First-principles data

the aqueous cleavage of the Si-N bond of SiF3-N(CH3)SiH3 (a cluster model of SiCN) by water (helped by H3PO4), 3 further explicit waters, etchant at 1 mol/L, associative path
functional: ωB97M-V/SMD//B3LYP-D4
remark: this method missed its lab check
electronic energy of the third intermediate relative to the separated reactants (adduct): -122.4 kJ/mol
electronic energy of the fourth transition state relative to the separated reactants (Si-O breaks and H transfer): -69.6 kJ/mol
electronic energy of the fourth intermediate relative to the separated reactants (adduct): -92.6 kJ/mol
electronic energy of the product complex relative to the separated reactants: -106.8 kJ/mol

HF-mediated cleavage, with H3PO4, of the Si–N bond in the SiO_xN_y cluster Si(OSiH3)2(NH2)–NHSiH3 in aqueous solution, reactants plus 3 explicit H2O, preformed etchant complex conc. 1 M, associative mechanism
functional: ωB97M-V/SMD//B3LYP-D4
remark: this method missed its lab check
electronic energy of the third intermediate relative to the separated reactants (adduct): -175.8 kJ/mol
electronic energy of the fourth transition state relative to the separated reactants (Si-O breaks): -113.7 kJ/mol
electronic energy of the fourth intermediate relative to the separated reactants (adduct): -117.5 kJ/mol
electronic energy of the fifth transition state relative to the separated reactants (Si-O forms): -94.2 kJ/mol
electronic energy of the fifth intermediate relative to the separated reactants (adduct): -137.3 kJ/mol
electronic energy of the sixth transition state relative to the separated reactants (H transfer): -127.2 kJ/mol

aqueous-phase silicon–nitrogen bond scission by two HF in silicon nitride modeled as the Si(NHSiH3)F2-NHSiH3 cluster, reactants plus 3 explicit H2O, preformed etchant complex conc. 1 M, associative mechanism
functional: ωB97M-V/SMD//B3LYP-D4
remark: this method missed its lab check
electronic energy of the third intermediate relative to the separated reactants (adduct): -56.3 kJ/mol
electronic energy of the fourth transition state relative to the separated reactants (Si-O forms): -64.6 kJ/mol
electronic energy of the fourth intermediate relative to the separated reactants (adduct): -135.0 kJ/mol
electronic energy of the fifth transition state relative to the separated reactants (2 H transfers): -123.9 kJ/mol
electronic energy of the fifth intermediate relative to the separated reactants (adduct): -136.9 kJ/mol
electronic energy of the sixth transition state relative to the separated reactants (Si-N breaks): -93.0 kJ/mol

the aqueous cleavage of the Si-H bond of SiH2(NH2)-H (a cluster model of hydrogen-rich nitride or polysilazane) by F⁻, 3 further explicit waters, etchant at 1 mol/L, associative path
functional: ωB97M-V/SMD//B3LYP-D4
remark: this method missed its lab check
electronic energy of the third intermediate relative to the separated reactants (adduct): -51.3 kJ/mol
electronic energy of the fourth transition state relative to the separated reactants (Si-H breaks): 3.7 kJ/mol
electronic energy of the fourth intermediate relative to the separated reactants (with the bond broken and a new group on the center): -32.3 kJ/mol
electronic energy of the fifth transition state relative to the separated reactants (2 H transfers): -16.3 kJ/mol
electronic energy of the product complex relative to the separated reactants: -98.2 kJ/mol

the aqueous cleavage of the Ge-N bond of GeF3-NHGe(OH)3 (a cluster model of the oxidised surface of a nitride of Ge) by HF2⁻, 3 further explicit waters, etchant at 1 mol/L, associative path
functional: ωB97M-V/SMD//B3LYP-D4
remark: this method missed its lab check
electronic energy of the third intermediate relative to the separated reactants (adduct): -114.3 kJ/mol
electronic energy of the fourth transition state relative to the separated reactants (Ge-F forms and H transfer): -109.9 kJ/mol
electronic energy of the fourth intermediate relative to the separated reactants (adduct): -178.5 kJ/mol
electronic energy of the fifth transition state relative to the separated reactants (2 H transfers): -150.4 kJ/mol
electronic energy of the fifth intermediate relative to the separated reactants (adduct): -173.9 kJ/mol
electronic energy of the sixth transition state relative to the separated reactants (Ge-N breaks and H transfer): -120.7 kJ/mol